Simulation summary

When the intermediate in the aqueous cleavage of the Si-Ge bond of SiH3-GeH3 (a cluster model of SiGe) by water (3 further explicit waters, in pure water, direct path with no adduct; at this point: with the bond broken and a new group on the center) is calculated with B3LYP-D4/C-PCM, the Si(central)–Ge(leaving) bond length is 4.458 Å, the new-bond length d(Si–O) is 1.666 Å and the new bond–leaving group bond angle is 36 degrees.
When the conversion of singlet octahedral [CdCl(H2O)5]⁺ to singlet trigonal bipyramidal [CdCl(H2O)4]⁺ in aqueous solution (balancing H2O in the liquid state) is calculated with r2SCAN-D4/SMD//B3LYP-D4 with no outer waters (remark: not checked against measurements), the standard Gibbs free energy change at 25 °C is 5.5 kJ mol⁻¹.
We ran RPBE on a Ta-on-Al substitution (Ta_Al) in L12 scandium trialuminide (space group Pm-3m) (remark: not checked against measurements) and found that its relaxation volume is 7.1 Å^3, its lowest (most negative or least positive) strain derivative of the formation energy among defect orientations, (001) biaxial tension is -79 meV/%, its max. slope of formation energy vs. (001) in-plane biaxial tensile strain across orientational variants of the defect is -15 meV/%, its dE_f/dε for uniaxial stress ∥ [100] (ε > 0 in tension, min. over orientations) is -59 meV/% and its strain sensitivity of the defect formation energy under [100] uniaxial tensile stress, signed maximum over orientations is -6 meV/%.
When Cl substituting for Si at the (110) twin boundary in MnP-type NiSi (one solute atom per 0.68 nm²) is calculated with r2SCAN meta-GGA (remark: not checked against measurements; the fracture surfaces are metastable), the Δ(2γ_int) per solute atom in the Rice-Wang model, solute in the as-cleaved position (negative = embrittling) is -2.96 eV, the Δ(2γ_int), solute left at its as-cleaved site is -0.70 J/m² and the segregation energy at the free surface without solute redistribution after cleavage, zero at a substitutional site in bulk NiSi (negative = segregates) is -3.44 eV.
We ran scalar-relativistic Hartree-Fock on a pair of neutral Se and Sr atoms in vacuum (lowest-energy state found, with respect to the isolated atoms) (remark: not checked against measurements) and found that its energy relative to the separated atoms at R = 2.2 Å is 0.251 eV and its energy relative to the separated atoms at R = 2.4 Å is -1.017 eV.
We ran r2SCAN+rVV10 on an inhibitor layer of 1-hexyne (bound by BuCCH → C6H9* + ½ H2) on clean (0001) facet of Ru (surface cell area 1.57 nm²) (remark: this method missed its lab check on layers' densities and losses) and found that its maximum coverage before sites run out or added molecules gain over 2.0 eV less than the first is 6.3 molecules per nm².
We ran r2SCAN meta-GGA on an N vacancy in a stack of amorphous ZrO2 between TiN(001) electrodes with 5.2 more O per nm² (4.3 Å inside the electrode from interface 1, at a site bonded to 6 Ti, 8.6×10¹³ per cm²) (remark: one site in one model) and found that its shortest Ti···Ti distance across the vacancy site is 3.05 Å.
We ran r2SCAN+rVV10 on Mo(CO)6 adsorbed on Mo(110) with a (2×1) overlayer of 0.5 ML O in threefold hollow sites (surface cell area 1.12 nm²) (remark: not checked against measurements) and found that its energy change on adsorption of the intact molecule (negative if bound) is -0.89 eV.
We ran LAK on r2SCAN geometries on a Ga atom (neighbours O at 1.83, 1.84 and 1.86 Å; nearest metal Zn at 2.81 Å; 1.77 Å from the defect) with the most spin in its sphere at an O vacancy (charge +1; the missing O was bonded to 2 Ga and 1 Zn; nearest metals Zn at 1.8 Å, Ga at 1.8 Å, Ga at 2.3 Å, Zn at 3.5 Å and In at 3.6 Å) in amorphous In-Ga-Zn oxide (In:Ga:Zn = 1:4:1) (remark: a learned potential made the glass; this form is never the stable one in HSE06) and found that its s-channel spin population in the atom's projector augmented-wave sphere is 0.095 electrons, its p contribution to the atom's net spin in its projector augmented-wave (PAW) sphere is 0.106 electrons and its d-orbital spin population in the atom's PAW sphere is 0.010 electrons.
When an oxygen divacancy (V_O–V_O) in low quartz (silica) (charge +2, atom: O with 3 Si at 1.77 to 1.81 Å, 1.8 Å from the defect) is calculated with r2SCAN ΔSCF (remark: such values missed their lab check), the final-state contribution to the O 1s core-level shift relative to the perfect crystal is -0.37 eV.
We ran transition-state theory on RPBE//r2SCAN+rVV10 on the reaction BH3(g) → BH2* + H* (dissociative adsorption) at the two atoms of one dimer (bare Ge and bare Ge) on otherwise Cl-covered Ge(001)-2×1 (2.56 nm² cell) (remark: r2SCAN+rVV10 missed its lab check on barriers) and found that its log10(k/s⁻¹) from the adsorbed state at 300 °C is 11.5, its log10(k/s⁻¹) from the adsorbed state at 400 °C is 11.8 and its log10(k/s⁻¹) from the adsorbed state at 500 °C is 11.9.
When the wet chemical oxidation of the Si-Ge bond in SiGe (cluster model Si(SiH3)2(OH)-GeH3) by aqueous H2O2 (3 more waters included explicitly, 1 mol dm⁻³ etchant, oxidation proceeds stepwise) is calculated with PBE0-D3(BJ)/SMD//B3LYP-D4 (remark: this method missed its lab check; the change with temperature is unreliable; ωB97M-V's barriers for Ge and SiGe are far above those from measured etch rates), the log10 of the pseudo-first-order Eyring rate constant per bond in s⁻¹ at 80 °C and 1 mol/L etchant is -1.0.
When a Zn atom (neighbours O at 1.97, 2.01, 2.03 and 2.10 Å; H at 1.83 Å; nearest metal Zn at 2.85 Å; 1.83 Å from the defect) at interstitial H (charge -1; as H on metal; nearest metals Zn at 1.8 Å, In at 1.9 Å, Zn at 2.4 Å, In at 3.3 Å and Zn at 3.4 Å) in amorphous In-Ga-Zn oxide (In:Ga:Zn = 2:1:2) is calculated with HSE06 ΔSCF on r2SCAN geometries (remark: not checked against measurements; a learned potential made the glass; usually not the lowest form at this charge; without the cell's charged background, about 0.2 eV higher per unit of positive charge), the ΔE_B(Zn 2p) with respect to the pristine-film Zn average is -0.76 eV.
We ran PBEsol on HSE06 geometries on a defect pair of an Al substitutional and a N substitutional (Al_Si–N_Si) in diamond cubic silicon (charge -1, spin 1/2, about Cs symmetry, nucleus: Si with 4 Si at 2.35 to 2.36 Å, 3.77 Å from the atom with the most spin) (remark: the isotropic part lacks core polarization) and found that its A_iso(²⁹Si) is -26.2 MHz and its anisotropic ²⁹Si hyperfine constant b (A∥ = a + 2b) is -3.16 MHz.
When Al- and Ta-codoped o-Hf0.5Zr0.5O2 (Pca2₁), Al at 3.12% and Ta at 3.12% of the cation sublattice (fully relaxed, single Hf15Zr15AlTaO64 SQS) is calculated with HSE06 hybrid DFT (remark: not checked against measurements), the lattice parameter a is 5.258 Å, the lattice parameter b is 5.027 Å and the cell parameter c is 5.060 Å.
We ran PBEsol + transition-state theory with r2SCAN vibrations on copper dialuminide (CuAl2) (space group I4/mcm) (0.2 at.% Cu-rich) (remark: the same calculation in r2SCAN missed its lab check on diffusion in compounds; a lower path may exist) and found that its E_a of Cu net-transport diffusivity (not tracer) at 300 °C, ∥ c is 1.40 eV, its base-10 logarithm of the net-transport diffusion coefficient of copper along [001], as distinct from its tracer value, in cm²/s at 100 °C is -20.6, its base-10 logarithm of the net-transport diffusion coefficient of copper along [001], as distinct from its tracer value, in cm²/s at 300 °C is -14.0 and its base-10 logarithm of the net-transport diffusion coefficient of copper along [001], as distinct from its tracer value, in cm²/s at 400 °C is -12.2.